Computed values

| Compound | Space group | Case | Theory | Result |
|---|---|---|---|---|
| NaRb5S2Te | #123 | - | TM | mean electron mass 0.39 m_e |
| Sc2PdAg | P4/mmm | - | vdW-DF-cx | lowest optical phonon at the zone centre (negative if imaginary) 91.65 cm⁻¹ |
| Bi3SbP4S4 | #1 | - | PET-MAD-S 1.6+D3(BJ) (machine-learned potential) | shear modulus (Hill average) 11.08 GPa; Young's modulus (Hill average) 27.69 GPa; highest zone-centre vibration of the computed cell 449.1 cm⁻¹; energy of mixing from SbPS and BiPS in the P1 structure -7.023 meV/atom; Poisson's ratio (Hill average) 0.249 |
| LiRuF6 | P312 | +3% biaxial strain in the (11-20) plane, other dimensions held | r²SCAN | lowest optical phonon at the zone centre (negative if imaginary) 113.2 cm⁻¹ |